When As substituting for S in a sheet of Re2SSeTe2 (1 in 6) is calculated with PET-MAD-S 1.6 (machine-learned potential), the energy of substitution is 0.97 eV.
We ran BEEF-vdW on a Sn-on-Si substitution in akimotoite (magnesium metasilicate) [R-3, #148] (substituted fraction x = 1/14) (remark: doubtful: it includes the strain energy of another functional's geometry) and found that its energy of substitution is 4.13 eV.
We ran HSE06+D3(BJ) on an As-on-Te substitution (site 2 of 5) in ordered Sb2S0.5Te2.5 [Pm, #6] (substituted fraction x = 1/20) (remark: doubtful: it includes the strain energy of another functional's geometry) and found that its energy of substitution is 0.57 eV.
When V substituting for Mn in MnPdTe [R3m] (1 in 8) is calculated with DFT (PBEsol), the energy of substitution is 0.79 eV.
We ran HSE06 hybrid DFT on a Lu-on-Ti substitution in rock-salt titanium(IV) carbide [Fm-3m, #225] (substituted fraction x = 1/16) (remark: doubtful: it includes the strain energy of another functional's geometry) and found that its energy of substitution is 2.90 eV.
When a Co-on-Ni substitution (site 3 of 3) in WNi7 [P-6m2, #187] (substituted fraction x = 1/21) is calculated with DFT (PBEsol), the energy of substitution is 0.15 eV.
When a P-on-N substitution (site 1 of 4) in ordered Sc0.5Al0.5N [C2/m, #12] (substituted fraction x = 1/16) is calculated with HSE06 hybrid DFT (remark: doubtful: it includes the strain energy of another functional's geometry), the energy of substitution is 4.16 eV.
We ran DFT-LDA on a Sn-on-Sc substitution (15-fold site) in Sc5Si3 [P63/mcm, #193] (substituted fraction x = 1/20) (remark: doubtful: it includes the strain energy of another functional's geometry) and found that its energy of substitution is 1.16 eV.
We ran r2SCAN+SOC on a Li-on-Au substitution (9-fold site) in BaAu3Si [I4mm, #107] (substituted fraction x = 1/15) (remark: doubtful: it includes the strain energy of another functional's geometry) and found that its energy of substitution is -0.09 eV.
We ran r2SCAN meta-GGA on Cd substituting for In (site 2 of 2) in PdIn [P6/mmm] (1 in 18) (remark: doubtful) and found that its energy of substitution is 0.38 eV.
We ran rVV10 on an As-on-Se substitution (site 3 of 3) in NbMo3S2Se6 [P-6m2, #187] (substituted fraction x = 1/18) and found that its energy of substitution is 1.33 eV.
When a Si-on-As substitution in Pd5CuAs [P4/mmm, #123] (substituted fraction x = 1/4) is calculated with r2SCAN meta-GGA, the energy of substitution is -0.69 eV.